Calculated properties

At the r2SCAN meta-GGA level, ordered In0.125Ga0.875N [Cm] shows a nearest-neighbour bond length d(Ga–N) of 1.93 Å and a nearest-neighbour bond length d(In–N) of 2.10 Å.